{"compound": "Cs2NdTmSe4", "space_group": "#10", "method": "HSE06", "remark": "4f levels left out", "calculated band gap [eV]": 2.53}
{"compound": "BaLa2Ge2S8", "space_group": "#9", "method": "r2SCAN+rVV10", "mean electron effective mass [electron masses]": 1.50}
{"compound": "C16H12Cl2CoN8", "space_group": "#2", "method": "r2SCAN+rVV10", "electrons per atom (filled shells, H 1s)": 0.6, "band centre from the valence band top (filled shells, H 1s) [eV]": -6.72, "electrons per atom (filled shells, Cl 3p)": 5.1, "band centre from the valence band top (filled shells, Cl 3p) [eV]": -3.79}
{"compound": "Fe2WSi", "space_group": "P4/mmm", "method": "r2SCAN", "formation energy [eV per atom]": -0.04}
{"compound": "Y3Ag3Ge2Si", "space_group": "#189", "method": "r2SCAN", "elastic constant (C11) [GPa]": 161, "elastic constant (C12) [GPa]": 52.3, "elastic constant (C13) [GPa]": 59.4, "elastic constant (C33) [GPa]": 168, "elastic constant (C44) [GPa]": 67.6}
{"compound": "RbNa2BiF6", "space_group": "#146", "method": "r2SCAN", "formation energy [eV per atom]": -2.83}
{"compound": "Zn2Ga6Sn", "space_group": "C2/m", "method": "r2SCAN", "resistivity times mean free path along worst axis [×10⁻¹⁶ Ω m²]": 11.1}
{"compound": "Pb4O(BO3)(PO4)", "space_group": "#14", "method": "r2SCAN", "mean Bader basin volume (Pb) [Å³]": 22.5, "mean Bader basin volume (B) [Å³]": 1.7, "mean Bader basin volume (P) [Å³]": 2.9, "mean Bader basin volume (O) [Å³]": 15.0}